Simulation summary

Formula, Case, Method, Remark, Result
underdense amorphous InGaZnO₄ of density 4.75 g/cm³, "In atom (neighbours O at 2.07, 2.16, 2.16, 2.25 and 2.25 Å; nearest metal Ga at 2.97 Å; 2.15 Å from the defect) at an O vacancy (charge +1; the missing O was bonded to 3 In; nearest metals In at 1.8 Å, In at 2.0 Å, In at 2.2 Å, Zn at 3.2 Å and Zn at 3.4 Å)", HSE06 on r2SCAN geometries, a learned potential made the glass; this form is never the stable one in HSE06, net s spin on the atom (in its PAW sphere) 0.005 electrons; net p spin on the atom (in its PAW sphere) 0.003 electrons; net d spin on the atom (in its PAW sphere) 0.004 electrons
OH-terminated amorphous HfO₂ (6.7 OH nm⁻²), "tetrakis(dimethylamido)hafnium adsorbed on a full inhibitor layer of trichloro(propyl)silane (bound by Si(nPr)Cl3 + H* → SiC3H7Cl2* + HCl; 2.5 per nm²), less one molecule per cell,, in-plane cell area 1.19 nm²", r2SCAN+rVV10, one patch of a glass that a learned potential made, shortest distance from the molecule's H to the surface's H 1.98 Å; height of the precursor's Hf above the undisturbed layer's top heavy atom -0.1 Å; net Bader charge of the adsorbed molecule 0.01 e
a single Mo adatom on Cu(100) under 1.5% of biaxial compression, -, RPBE, the same calculation in r2SCAN+rVV10 missed its lab check on metal adatoms, adsorption energy from the free atom (negative if bound) -2.167 eV
Mo(CO)6 adsorbed on Si-terminated tetragonal MoSi2(112), -, detailed balance with unit sticking on optB88-vdW//rev-vdW-DF2, "the same calculation in rev-vdW-DF2 missed its lab check on binding energies; some starts fell apart, so it may be short-lived", log10 of the desorption rate constant in s⁻¹ (200 °C) 11.9; log10 of the desorption rate constant in s⁻¹ (300 °C) 13.0; log10 of the desorption rate constant in s⁻¹ (400 °C) 13.7
second intermediate in the aqueous cleavage of the Si-Ge bond of Si(OSiH3)3-GeH3 (a cluster model of SiGe under its native oxide) by HF2⁻, "3 further explicit waters, etchant at 1 mol/L, associative path; at this point: with the bond broken and a new group on the center", B3LYP-D4/C-PCM, -, Si-Ge distance (bond to the leaving group) 4.163 Å; Si-F distance (new bond) 1.607 Å; angle between the new bond and the bond to the leaving group 169 degrees
gas-phase reaction AlHEt2 → AlHEt + Et, -, a collision-limit estimate on ωB97M(2)//PBE0-D3(BJ), not checked against measurements, log10 of an upper bound on the high-pressure rate constant in s⁻¹ (200 °C) -16.3; log10 of an upper bound on the high-pressure rate constant in s⁻¹ (300 °C) -10.0; log10 of an upper bound on the high-pressure rate constant in s⁻¹ (400 °C) -5.5
β-Ga₂O₃ (space group C2/m) doped with 3.2×10²¹ cm⁻³ Nb (8.33% substitution on the Ga sublattice), "neutral dopants periodically arranged on C_s sites with 6-fold oxygen coordination, undoped lattice constants from r2SCAN, SOC omitted", TASK on r2SCAN geometries, "the same calculation in HSE06 missed its lab check; dopant states pin the Fermi level, so the carrier count is an estimate", optical effective mass along a (undoped host with as many electrons in rigid bands) 0.338 m_e; optical effective mass along b (undoped host with as many electrons in rigid bands) 0.328 m_e; optical effective mass normal to a and b (undoped host with as many electrons in rigid bands) 0.320 m_e
interstitial O in amorphous In-Zn oxide (In:Zn = 2:1), "at a site where it rests at charge 0 as a peroxide ion, with O bonded to Zn at 2.08 Å, In at 2.18 Å, In at 2.44 Å, and O bonded to In at 2.26 Å, In at 2.27 Å", HSE06 (relaxed in HSE06), "a learned potential made the glass; not checked against measurements, and a related check on crystals missed; the RPA puts such levels lower in energy; one site in one model; includes a lasting rearrangement of the glass", transition level below conduction band (0/-2) 0.83 eV